Simulation summary

[GGA-PBEsol] Ti3AlC (space group Pm-3m): DOS near E_F (about ±0.4 eV) = 0.665 states/eV per atom
[HSE03] Zr2Ti3C5 (space group R-3m): DOS near E_F (about ±0.4 eV) = 0.117 states/eV per atom
[GGA-PBEsol] Ni3In (space group P63/mmc), Pb substituting for In, 1 in 6: DOS near E_F (about ±0.4 eV) = 1.184 states/eV per atom, spin polarisation near the Fermi level = -12.26 %, maximum local spin moment = 0.129 μB
[r2SCAN-L] rutile VO2, Lu_V, 1 in every 8 substituted: DOS near E_F (about ±0.4 eV) = 0.411 states/eV per atom, spin polarisation near the Fermi level = 95.11 %, total spin magnetic moment of the cell = 6 μB, maximum local spin moment = 1.064 μB
[GGA-PBEsol] Y3AlO (space group Pm-3m): DOS near E_F (about ±0.4 eV) = 0.542 states/eV per atom
[LDA] Y2SnS (space group I41/amd): DOS near E_F (about ±0.4 eV) = 0.300 states/eV per atom
[r2SCAN+SOC] ScTa5Nb10C8 (space group P3m1), middle impurity pair: DOS near E_F (about ±0.4 eV) = 0.437 states/eV per atom
[GGA-PBEsol] Ba2Ir3AgSn4 (space group C222), Pb substituting for Sn (site 1 of 3), 1 in 12: DOS near E_F (about ±0.4 eV) = 0.681 states/eV per atom
[optB88-vdW] HfAgZn14 (space group Amm2), neutral Zn vacancy (next to 1 Ag, 1 Hf and 12 Zn), 32-atom cell: DOS near E_F (about ±0.4 eV) = 0.314 states/eV per atom
[GGA-PBEsol] SnGe3 (space group C2), neutral Sn vacancy (site 1 of 2), 36-atom cell (remark: doubtful: it relaxed to a cell whose proportions differ from the given one's by over 8%): DOS near E_F (about ±0.4 eV) = 0.255 states/eV per atom
[r2SCAN+SOC] La6In2C (space group Fm-3m): DOS near E_F (about ±0.4 eV) = 0.920 states/eV per atom
[r²SCAN] La2AgZn4Ge3 (space group C222), In substituting for Ge (4-fold site), 1 in 9: DOS near E_F (about ±0.4 eV) = 0.281 states/eV per atom
[BEEF-vdW] 4Hb-TaSe2 (space group P6_3/mmc): DOS near E_F (about ±0.4 eV) = 0.564 states/eV per atom
[HSE] ZrPd2Si2 (space group Cmc2_1), neutral V_Zr, supercell of 30 atoms: DOS near E_F (about ±0.4 eV) = 0.327 states/eV per atom
[r²SCAN] Ta2Pt9In (space group P4/mmm), Mo_Ta, 1 in every 4 substituted: DOS near E_F (about ±0.4 eV) = 0.450 states/eV per atom, spin polarisation near the Fermi level = 26.67 %, total spin magnetic moment of the cell = 2.66 μB, maximum local spin moment = 1.809 μB
[r2SCAN+rVV10] ZrTi2NiSi4 (space group Pm), Hf substituting for Zr, 1 in 4: DOS near E_F (about ±0.4 eV) = 0.537 states/eV per atom